Calculated properties

When Sr4Mg3Zn2 (C2/m) is calculated with DFT-r2SCAN, the elastic constant C11 is 27.2 GPa, the elastic constant C12 is 19.0 GPa, the elastic constant C13 is 12.3 GPa, the elastic constant C22 is 41.6 GPa, the elastic constant C23 is 14.4 GPa and the elastic constant C33 is 35.0 GPa.